First-principles data

* α-quartz silica, C–O defect pair (C_Si–O_i), charge 0, C1 symmetry, local vibrational mode: the 2nd highest of 5, in a phonon gap: r2SCAN meta-GGA (remark: its lab check passed, but had no case like this) harmonic frequency 1025 cm⁻¹, ω_harm (¹²C → ¹³C at the defect's C) 1006 cm⁻¹
* bare Ru(0001), band of the torsion of CH3 bonded to three Ru (one mode per cell) at the reacting site before the step Me* + H* → CH4 (earlier: CH4 dissociates at a bond to H), 1.0 nm² cell: r2SCAN+rVV10 (remark: such values missed their lab check in r2SCAN+rVV10) harmonic vibrational frequency 482 cm⁻¹, harmonic frequency with H replaced by D 343 cm⁻¹
* otherwise H-covered Si(001)-2×1, band of the rock of SiH3 bonded to Si (2 modes per cell) at the reacting site after the step Si2H6(g) → Si2H5* + H* (at the two atoms of one dimer (bare Si and bare Ge)), 2.4 nm² cell: GGA-PBEsol (remark: the product may have lower forms) intensity-weighted centroid of the harmonic frequencies 476 cm⁻¹
* β-Si3N4(0001) with 6.0 NH2 and 6.0 NH per nm², band of the bend of NH bonded to two Si (the 2nd highest in wavenumber of 3 such; one mode per cell) at the reacting site after the step N-H* + SiMe2(NMe2)2 → N-SiMe2(NMe2)* + HNMe2, 1.5 nm² cell: GGA-PBEsol (remark: such values missed their lab check in r2SCAN+rVV10; the product may have lower forms) harmonic vibrational frequency 1184 cm⁻¹
* 4H-silicon carbide, C–H defect pair (C_i–H_i), 4H polytype, charge -1, C1 symmetry, local vibrational mode: the 3rd highest of 7 found about its light atoms, an asymmetric C-C-Si stretch: HSE06 at r2SCAN's lattice (remark: further local modes may be missing) harmonic frequency 1368 cm⁻¹
* NH2/H-terminated AlN(10-10) (one NH2 on each surface Al, one H on each surface N), band of the bend of NH bonded to three Al (the lower in wavenumber of 2 such; one mode per cell) at the reacting site before the step N-H* + Hf(NEtMe)4 → N-Hf(NEtMe)3* + HNEtMe, 0.9 nm² cell: GGA-PBEsol harmonic vibrational frequency 936 cm⁻¹
* fluorinated α-Al2O3(1-102), with 8.2 terminal F and 8.2 bridging F per nm², band of the Al-F stretch of F bonded to Al (mixed with the motion of the slab's own bonds; the higher in wavenumber of 2 such; one mode per cell), 1.2 nm² cell: r2SCAN+rVV10 (remark: such values missed their lab check in r2SCAN+rVV10) harmonic vibrational frequency 948 cm⁻¹
* orthorhombic HfO2 (hafnium oxide) in Pca21, H–O defect pair (H_i–O_i), charge +1, at a 3-fold site of O, C1 symmetry, local vibrational mode: the 2nd highest of 4, mainly a stretch of O-O: PBEsol at r2SCAN's lattice (remark: its lab check passed, but had no case like this; the structure may be metastable in r2SCAN) harmonic frequency 955 cm⁻¹
* hydroxylated (0001) surface of hexagonal La2O3 with 10.0 OH groups per square nanometer, band of the bend of OH bonded to three La (the highest in wavenumber of 6 such; one mode per cell), 1.2 nm² cell: GGA-PBEsol (remark: such values missed their lab check in r2SCAN+rVV10; one of several forms of this termination) harmonic vibrational frequency 1105 cm⁻¹
* gaseous MoOClBr, name: bromochlorooxomolybdenum: ωB97X-D3(BJ) ω_1 (harmonic, 6 modes in ascending order) 87 cm⁻¹, ω_2 (harmonic, 6 modes in ascending order) 109 cm⁻¹, ω_3 (harmonic, 6 modes in ascending order) 186 cm⁻¹, ω_4 (harmonic, 6 modes in ascending order) 306 cm⁻¹, ω_5 (harmonic, 6 modes in ascending order) 431 cm⁻¹, ω_6 (harmonic, 6 modes in ascending order) 1112 cm⁻¹
* GaN (gallium nitride), B–H defect pair (B_Ga–H_i), charge +1, Cs symmetry, local vibrational mode: the highest of 13, mainly a stretch of N-H: RPBE at r2SCAN's lattice harmonic frequency 3452 cm⁻¹
* (110)-oriented germanium with hydrogen surface termination outside the reaction site, band of the bend of GeH bonded to four Ge (2 modes per cell) at the reacting site after the step GeH3* → GeH* + H2(g) (at two bonded surface atoms (Ge-GeH3 and Ge-H)), 1.4 nm² cell: GGA-PBEsol (remark: the product may have lower forms) intensity-weighted centroid of the harmonic frequencies 538 cm⁻¹
* monoclinic ZrO2 in P21/c, Al on Zr's site next to interstitial H, charge 0, C1 symmetry, local vibrational mode: the highest of 2, mainly a stretch of O-H: HSE06 at r2SCAN's lattice harmonic frequency calculated in the 72-atom host supercell with one k-point 3734 cm⁻¹